Calculated properties

At the r²SCAN level, HfZn2Si (P4/mmm) shows an occupation n_5d per Hf atom of 4.0, a DOS-weighted average of E − EF over occupied Hf 5d states of -3.10 eV, an occupation n_3d per Zn atom of 9.9, a DOS-weighted average of E − EF over occupied Zn 3d states of -8.01 eV, an occupation n_3p per Si atom of 3.3 and a DOS-weighted average of E − EF over occupied Si 3p states of -4.23 eV.

According to r²SCAN+rVV10, EuMg2Sb2 (P-3m1) has an occupation n_5d per Eu atom of 1.5, an occupation n_4f per Eu atom of 7.0, an occupied Eu 4f band center relative to the valence band maximum of -0.22 eV, an occupation n_5s per Sb atom of 1.6, an occupied Sb 5s band center relative to the valence band maximum of -9.78 eV and an occupation n_5p per Sb atom of 4.5.

According to r²SCAN, CaPd2As2 (P4/nmm) has an occupation n_4d per Pd atom of 9.3, a DOS-weighted average of E − EF over occupied Pd 4d states of -3.51 eV, an occupation n_4s per As atom of 1.7, a DOS-weighted average of E − EF over occupied As 4s states of -11.33 eV, an occupation n_4p per As atom of 3.8 and a DOS-weighted average of E − EF over occupied As 4p states of -3.73 eV.

According to r²SCAN, TiFe4Al8 (I4/mmm) has an occupation n_3d per Ti atom of 2.9, a DOS-weighted average of E − EF over occupied Ti 3d states of -1.60 eV, an occupation n_3d per Fe atom of 7.0, a DOS-weighted average of E − EF over occupied Fe 3d states of -2.38 eV, an occupation n_3p per Al atom of 2.3 and a DOS-weighted average of E − EF over occupied Al 3p states of -4.03 eV.

According to r²SCAN+rVV10, C5H9N3O2 (P21/c) has an occupation n_2p per C atom of 2.6, an occupied C 2p band center relative to the valence band maximum of -5.61 eV, an occupation n_1s per H atom of 0.6, an occupied H 1s band center relative to the valence band maximum of -5.23 eV, an occupation n_2p per O atom of 4.7 and an occupied O 2p band center relative to the valence band maximum of -3.24 eV.

At the r²SCAN level, Tb2O2Te (I4/mmm) shows an occupation n_5p per Te atom of 4.7 and an occupied Te 5p band center relative to the valence band maximum of -1.98 eV.

At the r²SCAN level, VCrRuSi (F-43m) shows an occupation n_3p per Si atom of 2.9 and a DOS-weighted average of E − EF over occupied Si 3p states of -4.71 eV.

At the r²SCAN level, LaSbS3 (Pnma) shows an occupation n_5d per La atom of 1.7, an occupation n_4f per La atom of 0.2, an occupied La 4f band center relative to the valence band maximum of -1.72 eV, an occupation n_5s per Sb atom of 1.8, an occupied Sb 5s band center relative to the valence band maximum of -8.20 eV and an occupation n_5p per Sb atom of 2.4.

At the r²SCAN level, Ti2NiOsSb2 (I-42d) shows an occupation n_3d per Ti atom of 2.9, an occupied Ti 3d band center relative to the valence band maximum of -1.77 eV, an occupation n_3d per Ni atom of 8.9, an occupied Ni 3d band center relative to the valence band maximum of -2.40 eV, an occupation n_5d per Os atom of 7.3 and an occupied Os 5d band center relative to the valence band maximum of -2.42 eV.

At the r²SCAN level, Ba2Pd2Zn (C2/c) shows an occupation n_5p per Ba atom of 6.0, a DOS-weighted average of E − EF over occupied Ba 5p states of -14.08 eV, an occupation n_4d per Pd atom of 9.6, a DOS-weighted average of E − EF over occupied Pd 4d states of -2.88 eV, an occupation n_3d per Zn atom of 10 and a DOS-weighted average of E − EF over occupied Zn 3d states of -7.25 eV.

At the r²SCAN level, Sc3Rh2Si3 (Cmcm) shows an occupation n_3d per Sc atom of 1.8, a DOS-weighted average of E − EF over occupied Sc 3d states of -2.12 eV, an occupation n_4d per Rh atom of 8.4, a DOS-weighted average of E − EF over occupied Rh 4d states of -3.24 eV, an occupation n_3p per Si atom of 3.1 and a DOS-weighted average of E − EF over occupied Si 3p states of -3.33 eV.

According to r²SCAN, ZrMn4Si2 (P42/mnm) has an occupation n_4d per Zr atom of 3.2, a DOS-weighted average of E − EF over occupied Zr 4d states of -2.30 eV, an occupation n_3d per Mn atom of 5.8, a DOS-weighted average of E − EF over occupied Mn 3d states of -2.64 eV, an occupation n_3p per Si atom of 3.3 and a DOS-weighted average of E − EF over occupied Si 3p states of -3.61 eV.

According to r²SCAN, Ag2AlF5 (Cmcm) has an occupation n_4d per Ag atom of 9.9, an occupied Ag 4d band center relative to the valence band maximum of -1.04 eV, an occupation n_3p per Al atom of 0.5, an occupied Al 3p band center relative to the valence band maximum of -5.40 eV, an occupation n_2p per F atom of 5.7 and an occupied F 2p band center relative to the valence band maximum of -4.14 eV.

According to r²SCAN+U, Li4MnTaO6 (C2) has an occupation n_3d per Mn atom of 4.9, an occupied Mn 3d band center relative to the valence band maximum of -4.13 eV, an occupation n_5d per Ta atom of 2.4, an occupied Ta 5d band center relative to the valence band maximum of -5.30 eV, an occupation n_2p per O atom of 5.1 and an occupied O 2p band center relative to the valence band maximum of -3.75 eV.

According to r²SCAN+rVV10, C3H4N9O3Rb (P-1) has an occupation n_2p per N atom of 3.0, an occupied N 2p band center relative to the valence band maximum of -3.86 eV, an occupation n_1s per H atom of 0.5 and an occupied H 1s band center relative to the valence band maximum of -5.29 eV.

According to r²SCAN+rVV10, K2AuVSe4 (Fddd) has an occupation n_4p per Se atom of 4.7 and an occupied Se 4p band center relative to the valence band maximum of -2.48 eV.

According to r²SCAN, Ta2Cr3Mn (R-3m) has an occupation n_5d per Ta atom of 4.0, a DOS-weighted average of E − EF over occupied Ta 5d states of -2.42 eV, an occupation n_3d per Cr atom of 5.2, a DOS-weighted average of E − EF over occupied Cr 3d states of -2.11 eV, an occupation n_3d per Mn atom of 5.7 and a DOS-weighted average of E − EF over occupied Mn 3d states of -2.52 eV.

According to r²SCAN, LiMg2Tl (Fm-3m) has an occupation n_6s per Tl atom of 1.7, a DOS-weighted average of E − EF over occupied Tl 6s states of -7.50 eV, an occupation n_6p per Tl atom of 4.0 and a DOS-weighted average of E − EF over occupied Tl 6p states of -2.64 eV.

At the r²SCAN level, CrCo2Ir (Ama2) shows an occupation n_3d per Cr atom of 5.0, a DOS-weighted average of E − EF over occupied Cr 3d states of -2.62 eV, an occupation n_3d per Co atom of 7.7, a DOS-weighted average of E − EF over occupied Co 3d states of -2.76 eV, an occupation n_5d per Ir atom of 8.0 and a DOS-weighted average of E − EF over occupied Ir 5d states of -3.95 eV.

At the r²SCAN+rVV10 level, Rb3OI (P63/mmc) shows an occupation n_4p per Rb atom of 6.0, an occupied Rb 4p band center relative to the valence band maximum of -11.64 eV, an occupation n_2p per O atom of 5.4, an occupied O 2p band center relative to the valence band maximum of -0.51 eV, an occupation n_5p per I atom of 5.7 and an occupied I 5p band center relative to the valence band maximum of -3.91 eV.

At the r²SCAN level, LaAuO3 (Pbcm) shows an occupation n_2p per O atom of 4.8 and an occupied O 2p band center relative to the valence band maximum of -2.45 eV.

At the r²SCAN level, Ruddlesden-Popper Ba2SnO4 (I4/mmm) shows an occupation n_2p per O atom of 5.3 and an occupied O 2p band center relative to the valence band maximum of -1.34 eV.

At the r²SCAN+rVV10 level, CsRaP (Pnma) shows an occupation n_5p per Cs atom of 6.0, an occupied Cs 5p band center relative to the valence band maximum of -9.74 eV, an occupation n_3p per P atom of 4.9 and an occupied P 3p band center relative to the valence band maximum of -0.71 eV.

According to r²SCAN, Y4AsSe3 (I4/mmm) has an occupation n_4d per Y atom of 2.1, an occupation n_4s per As atom of 1.5, a DOS-weighted average of E − EF over occupied As 4s states of -11.70 eV, an occupation n_4p per As atom of 3.9, a DOS-weighted average of E − EF over occupied As 4p states of -3.55 eV and an occupation n_4p per Se atom of 4.6.